hexagonal Ga1 In1 S3 in P6_3/mmc
functional: PET-MAD-S 1.6 (machine-learned potential)
formation enthalpy: -0.67 eV per atom

triclinic Ca1 Ni1 O7 P2 in P-1
functional: PBE+U
formation enthalpy: -2.74 eV per atom